We ran ωB97X-D3(BJ) on gaseous SbH(NEtMe)2⁺ (doublet, cation of: bis(ethylmethylamido)hydridoantimony) and found that its charge on the Sb atom from Hirshfeld population analysis (HPA) is 0.52 e, its charge from Hirshfeld population analysis on the lone H bound to the central Sb is -0.03 e, its least positive Hirshfeld charge on one ethylmethylamido ligand is 0.05 e, its most positive Hirshfeld charge on one ethylmethylamido ligand is 0.46 e, its Sb Hirshfeld spin population is 0.04 and its net Hirshfeld spin population at the lone H ligand of the central Sb is 0.03.
When gaseous SbH(iPr)2 (name: hydridodiisopropylantimony) is calculated with ωB97X-D3(BJ), the charge on the Sb atom from Hirshfeld population analysis (HPA) is 0.20 e, the charge from Hirshfeld population analysis on the lone H bound to the central Sb is -0.07 e and the Hirshfeld charge on each isopropyl ligand is -0.06 e.